Relaxed structures from a DFT study of CH2C adsorbed on Al-terminated D023-ZrAl3(110)

They can include metastable forms and reference structures, such as a clean host or a free molecule. Learned potentials proposed many of the starting structures, and made any amorphous part.

A slab (Al66C2H2Zr18), relaxed in rev-vdW-DF2 with the first 48 atoms held:
88
Lattice="12.1265 0 0 -0.2084 12.1247 0 0 0 25" pbc="T T F"
Al 6.063 0 6
Al 0.993 1.01 6
Al 8.05 2.021 6
Al 2.979 3.031 6
Al 10.036 4.042 6
Al 4.966 5.052 6
Al -0.104 6.062 6
Al 6.952 7.073 6
Al 1.882 8.083 6
Al 8.938 9.094 6
Al 3.869 10.104 6
Al 10.925 11.114 6
Al 3.529 0.505 7.417
Zr 10.662 1.439 7.417
Zr 5.437 2.602 7.417
Al 0.444 3.537 7.417
Al 7.502 4.546 7.417
Zr 2.508 5.481 7.417
Zr 9.41 6.644 7.417
Al 4.416 7.579 7.417
Al 11.474 8.588 7.417
Zr 6.481 9.523 7.417
Zr 1.256 10.685 7.417
Al 8.389 11.62 7.417
Al 6.063 0 8.834
Al 0.993 1.01 8.834
Al 8.05 2.021 8.834
Al 2.979 3.031 8.834
Al 10.036 4.042 8.834
Al 4.966 5.052 8.834
Al -0.104 6.062 8.834
Al 6.952 7.073 8.834
Al 1.882 8.083 8.834
Al 8.938 9.094 8.834
Al 3.869 10.104 8.834
Al 10.925 11.114 8.834
Zr 3.451 0.581 10.25
Al 10.584 1.516 10.25
Al 5.515 2.525 10.25
Zr 0.522 3.46 10.25
Zr 7.423 4.623 10.25
Al 2.43 5.558 10.25
Al 9.488 6.567 10.25
Zr 4.495 7.502 10.25
Zr 11.396 8.665 10.25
Al 6.403 9.599 10.25
Al 1.334 10.608 10.25
Zr 8.467 11.543 10.25
Al 8.043 2.017 11.584
Al 10.038 4.045 11.643
Al 12.02 6.061 11.643
Al 1.885 8.09 11.584
Al 3.875 10.108 11.583
Al 5.851 12.118 11.583
Al 1.003 1.032 11.715
Al 2.958 3.021 11.715
Al 4.981 5.064 11.72
Al 6.95 7.052 11.713
Al 8.959 9.095 11.712
Al 10.913 11.098 11.72
Zr 10.647 1.445 13.045
Zr 5.419 2.579 13.039
Zr 2.502 5.496 13.044
Zr 1.279 10.704 13.039
Zr 9.437 6.617 13.134
Zr 6.493 9.511 13.063
Al 0.492 3.49 13.342
Al 3.454 0.578 13.441
Al 7.417 4.568 13.359
Al 4.473 7.517 13.393
Al 11.453 8.67 13.357
Al 8.452 11.565 13.393
Al 7.997 1.989 14.238
Al 1.914 8.137 14.238
Al 3.882 10.113 14.236
Al 5.846 12.111 14.236
Al 9.968 3.884 14.365
Al 0.052 6.134 14.367
Al 0.987 1.049 14.544
Al 2.941 3.037 14.544
Al 4.966 5.049 14.528
Al 6.93 7.046 14.52
Al 8.966 9.115 14.518
Al 10.928 11.114 14.528
C 10.444 5.627 15.126
C 9.574 6.481 15.814
H 8.654 6.102 16.289
H 9.936 7.408 16.289

A slab (Al66C2H2Zr18), relaxed in rev-vdW-DF2 with the first 48 atoms held:
88
Lattice="12.1265 0 0 -0.2084 12.1247 0 0 0 25" pbc="T T F"
Al 6.063 0 6
Al 0.993 1.01 6
Al 8.05 2.021 6
Al 2.979 3.031 6
Al 10.036 4.042 6
Al 4.966 5.052 6
Al -0.104 6.062 6
Al 6.952 7.073 6
Al 1.882 8.083 6
Al 8.938 9.094 6
Al 3.869 10.104 6
Al 10.925 11.114 6
Al 3.529 0.505 7.417
Zr 10.662 1.439 7.417
Zr 5.437 2.602 7.417
Al 0.444 3.537 7.417
Al 7.502 4.546 7.417
Zr 2.508 5.481 7.417
Zr 9.41 6.644 7.417
Al 4.416 7.579 7.417
Al 11.474 8.588 7.417
Zr 6.481 9.523 7.417
Zr 1.256 10.685 7.417
Al 8.389 11.62 7.417
Al 6.063 0 8.834
Al 0.993 1.01 8.834
Al 8.05 2.021 8.834
Al 2.979 3.031 8.834
Al 10.036 4.042 8.834
Al 4.966 5.052 8.834
Al -0.104 6.062 8.834
Al 6.952 7.073 8.834
Al 1.882 8.083 8.834
Al 8.938 9.094 8.834
Al 3.869 10.104 8.834
Al 10.925 11.114 8.834
Zr 3.451 0.581 10.25
Al 10.584 1.516 10.25
Al 5.515 2.525 10.25
Zr 0.522 3.46 10.25
Zr 7.423 4.623 10.25
Al 2.43 5.558 10.25
Al 9.488 6.567 10.25
Zr 4.495 7.502 10.25
Zr 11.396 8.665 10.25
Al 6.403 9.599 10.25
Al 1.334 10.608 10.25
Zr 8.467 11.543 10.25
Al 6.065 0.006 11.582
Al 8.046 2.021 11.583
Al 10.04 4.038 11.58
Al -0.104 6.079 11.627
Al 1.891 8.084 11.637
Al 3.877 10.109 11.577
Al 1.004 1.026 11.72
Al 2.958 3.021 11.722
Al 4.967 5.071 11.721
Al 6.933 7.058 11.719
Al 8.959 9.101 11.717
Al 10.912 11.091 11.714
Zr 10.639 1.415 13.037
Zr 9.403 6.627 13.045
Zr 6.49 9.541 13.038
Zr 1.267 10.685 13.044
Zr 5.429 2.606 13.056
Zr 2.447 5.521 13.133
Al 4.489 7.557 13.343
Al 3.454 0.581 13.402
Al 0.471 3.441 13.378
Al 7.416 4.616 13.419
Al 11.443 8.601 13.362
Al 8.46 11.542 13.435
Al 6.067 0.013 14.234
Al 8.032 2.006 14.234
Al 9.986 3.978 14.227
Al 3.918 10.15 14.226
Al 11.864 5.928 14.346
Al 1.96 8.258 14.347
Al 0.985 1.011 14.54
Al 2.945 3.008 14.538
Al 4.961 5.093 14.539
Al 6.932 7.072 14.536
Al 8.976 9.079 14.543
Al 10.927 11.069 14.539
C 1.621 6.459 15.076
C 0.912 6.095 16.221
H 0.858 5.04 16.542
H 0.573 6.816 16.978

A slab (Al66C2H2Zr18), relaxed in rev-vdW-DF2 with the first 48 atoms held:
88
Lattice="12.1265 0 0 -0.2084 12.1247 0 0 0 25" pbc="T T F"
Al 6.063 0 6
Al 0.993 1.01 6
Al 8.05 2.021 6
Al 2.979 3.031 6
Al 10.036 4.042 6
Al 4.966 5.052 6
Al -0.104 6.062 6
Al 6.952 7.073 6
Al 1.882 8.083 6
Al 8.938 9.094 6
Al 3.869 10.104 6
Al 10.925 11.114 6
Al 3.529 0.505 7.417
Zr 10.662 1.439 7.417
Zr 5.437 2.602 7.417
Al 0.444 3.537 7.417
Al 7.502 4.546 7.417
Zr 2.508 5.481 7.417
Zr 9.41 6.644 7.417
Al 4.416 7.579 7.417
Al 11.474 8.588 7.417
Zr 6.481 9.523 7.417
Zr 1.256 10.685 7.417
Al 8.389 11.62 7.417
Al 6.063 0 8.834
Al 0.993 1.01 8.834
Al 8.05 2.021 8.834
Al 2.979 3.031 8.834
Al 10.036 4.042 8.834
Al 4.966 5.052 8.834
Al -0.104 6.062 8.834
Al 6.952 7.073 8.834
Al 1.882 8.083 8.834
Al 8.938 9.094 8.834
Al 3.869 10.104 8.834
Al 10.925 11.114 8.834
Zr 3.451 0.581 10.25
Al 10.584 1.516 10.25
Al 5.515 2.525 10.25
Zr 0.522 3.46 10.25
Zr 7.423 4.623 10.25
Al 2.43 5.558 10.25
Al 9.488 6.567 10.25
Zr 4.495 7.502 10.25
Zr 11.396 8.665 10.25
Al 6.403 9.599 10.25
Al 1.334 10.608 10.25
Zr 8.467 11.543 10.25
Al 6.063 0.004 11.581
Al 8.046 2.02 11.581
Al 10.051 4.038 11.582
Al -0.093 6.063 11.575
Al 1.883 8.072 11.576
Al 3.872 10.09 11.582
Al 0.996 1.015 11.713
Al 6.948 7.07 11.714
Al 8.959 9.104 11.717
Al 10.914 11.094 11.717
Al 2.956 3.021 11.776
Al 4.976 5.075 11.776
Zr 10.637 1.428 13.036
Zr 5.474 2.566 13.014
Zr 9.425 6.629 13.045
Zr 6.492 9.548 13.036
Zr 1.271 10.67 13.045
Zr 2.514 5.476 13.183
Al 0.48 3.435 13.348
Al 4.519 7.545 13.348
Al 3.493 0.536 13.375
Al 7.469 4.582 13.376
Al 11.431 8.63 13.415
Al 8.463 11.548 13.415
Al 6.075 0.003 14.234
Al 8.047 2.01 14.234
Al 10.032 4.018 14.239
Al 11.999 6.027 14.217
Al 1.917 8.107 14.216
Al 3.892 10.108 14.239
Al 0.98 0.996 14.535
Al 6.967 7.087 14.535
Al 8.96 9.099 14.543
Al 10.92 11.093 14.543
Al 2.926 2.883 14.636
Al 5.114 5.107 14.636
C 3.308 4.695 15.335
C 2.44 5.549 15.988
H 1.471 5.209 16.385
H 2.763 6.523 16.388
